compound, space group, case, theory, remark, result
non-crystalline Si3N4 functionalized with NH2 at 4.3 groups/nm² and NH at 4.3 groups/nm², -, "N atom (bonded to 2 C and Zr, and to Si of the surface) of intact adsorbed Zr(NMe2)4, 0.86 nm⁻² coverage", HSE06 ΔSCF on r2SCAN+rVV10 geometries, "its lab check passed, but had no case like this; one small patch, and a learned potential made the glass; the surface is metastable, as it has a lower form; partly dissociated, with a bond stretched by over 18%; a bond of the surface opens", "core-level N 1s binding energy (from the vacuum level of the adsorbate-free surface, calibrated to one measured line) 403.56 eV; core-level N 1s binding-energy shift (relative to the substrate's own line) 2.49 eV"
clean (100) surface of TiN, -, "bis(ethylcyclopentadienyl)ruthenium adsorbed on a full inhibitor layer of bis(dimethylamino)dimethylsilane (bound by SiMe2(NMe2)2 → SiC4H12N* + C2H6N*; 1.1 per nm²), 1.78 nm² surface unit cell", transition-state theory on rev-vdW-DF2//r2SCAN+rVV10, not checked against measurements; with estimated vibrations, log10 of the rate constant of molecular desorption in s⁻¹ (150 °C) 11.8
non-crystalline In–Ga–Zn oxide with [In]:[Ga]:[Zn] = 2:1:1, -, "In atom (bonded to 7 O; 2.96 Å from the defect) at interstitial H (charge -1; as a hydroxyl; nearest metals Zn at 2.3 Å, In at 2.6 Å, In at 2.7 Å, In at 3.0 Å and In at 3.0 Å)", HSE06 on r2SCAN geometries, "such values missed their lab check, which had only other elements; a learned potential made the glass; it may ionize in a larger cell; metals trap two of the electrons, and in HSE06 such forms are almost never as stable as charge +1; the sign means little, as η is near 1", quadrupole coupling C_Q of ¹¹⁵In -177 MHz
bare Ru(0001), -, "reaction HfCl4 → HfCl3* + Cl* at a full inhibitor layer of 2,2,6,6-tetramethyl-3,5-heptanedione (enol) (bound by Hthd → C11H19O2* + ½ H2; 1.9 per nm²), less one molecule per cell,, 1.57 nm² cell, gas at 10 Pa", transition-state theory on rev-vdW-DF2//r2SCAN+rVV10, "not checked against measurements; the product can fall back, so it assumes a further step that takes 1 s; with estimated vibrations", "log10 of the net rate per site in s⁻¹, ignoring competing reactions (150 °C) -0.2; log10 of the net rate per site in s⁻¹, ignoring competing reactions (250 °C) -0.1; log10 of the net rate per site in s⁻¹, ignoring competing reactions (350 °C) 0.0"
scission of chemisorbed CH3N into adsorbed CH2N and adsorbed H on CsCl-type RuSi(110) with Ru/Si termination, -, -, harmonic transition-state theory on rev-vdW-DF2, this method missed its lab check on barriers, "log10 of the forward rate constant in s⁻¹ (200 °C) 4.8; log10 of the forward rate constant in s⁻¹ (300 °C) 6.2; log10 of the forward rate constant in s⁻¹ (400 °C) 7.2; log10 of the backward rate constant in s⁻¹ (300 °C, per site at unit coverages) 7.2"
Al, #225, "free-standing [111] NW (diameter 0.59 nm), 12 atoms in one repeat length", RPBE on rescaled r2SCAN geometries, this method missed its lab check on elements' work functions; partly reconstructed from the ideal cut; counted from a Fermi level inside its gap, work function 4.05 eV
alpha-SnO, #129, phosphorus atom occupying a tin lattice site (P_Sn), r2SCAN+rVV10 with HSE06 band edges + a hydrogenic model with r2SCAN's band mass, an unsure finite-size correction; this method missed its lab check, transition level above valence band (+1/0) 0.26 eV; transition level below conduction band (+1/0) 0.01 eV
the gas-phase dissociative ionization e⁻ + CuH(acac) → Cu(acac)⁺ + H + 2 e⁻, -, acac: acetylacetonato, PBE0-D3(BJ)//ωB97X-D3(BJ), not checked against measurements, thermochemical threshold energy at 0 K 9.42 eV
CoCp2 adsorbed on amorphous SiO2 with 4.1 Si-CH3 per nm², -, "adsorbed as the whole molecule, 0.69 per square nanometre", r2SCAN+rVV10, "one small patch, and a learned potential made the glass", shortest nonbonded distance from adsorbate H to surface O 2.40 Å; largest change in Co-C bond length on adsorption -0.051 Å; largest change in C-C bond length on adsorption 0.026 Å
amorphous In-Ga-Zn oxide (In:Ga:Zn = 10:1:1), -, "O atom (bonded to 3 In; 2.68 Å from the defect) at interstitial H (charge -1; as H on metal; nearest metals In at 1.8 Å, In at 1.8 Å, In at 3.2 Å, In at 3.3 Å and In at 3.5 Å)", HSE06 on r2SCAN geometries, such values missed their lab check; a learned potential made the glass; usually not the lowest form at this charge; includes a lasting rearrangement of the glass, quadrupole coupling C_Q of ¹⁷O 3.43 MHz
bare RuAl (110) substrate, -, "C atom (bonded to N and 2 C; C-N 1.37 Å, C-C 1.41 to 1.45 Å) of intact adsorbed benzotriazole, 1.00 nm⁻² coverage", r2SCAN ΔSCF on r2SCAN+rVV10 geometries, "its lab check passed, but had no case like this", "core-level C 1s binding energy (from the Fermi level, calibrated to one measured line) 284.96 eV"
isolated Bi atom on free-standing monolayer h-BN with a tetravacancy (one N and its 3 neighbours removed) whose 6 rim sites are occupied by O, -, -, HSE06+rVV10 on r2SCAN+rVV10 geometries, the same calculation in r2SCAN+rVV10 missed its lab check, "binding energy (at its deepest site, against the free atom, positive if bound) 0.23 eV; energy relative to the free atom (at the transition state for passing through) 2.22 eV; energy relative to an adatom on the pristine sheet (at its deepest site) -0.04 eV; energy relative to an adatom on the pristine sheet (at the transition state for passing through) 2.40 eV"